Q: What does r²SCAN give for L12 ZrRh₃ (remark: not checked against measurements)?
A: The specific Sharvin conductance, (001) plane is 0.988 ×10¹⁵ S/m², the specific Sharvin conductance, (110) plane is 1.01 ×10¹⁵ S/m², the specific Sharvin conductance, (111) plane is 1.05 ×10¹⁵ S/m² and the average Sharvin conductance per unit area over all plane orientations is 1.02 ×10¹⁵ S/m².

Task: estimate the r²SCAN result for LuNi₄B [P6/mmm, no. 191] (after r2SCAN structural relaxation).
Answer: specific Sharvin conductance, (0001) plane 0.660 ×10¹⁵ S/m², specific Sharvin conductance, (101̄0) plane 0.366 ×10¹⁵ S/m², specific Sharvin conductance, (112̄0) plane 0.369 ×10¹⁵ S/m² and specific Sharvin conductance, (101̄1) plane 0.509 ×10¹⁵ S/m²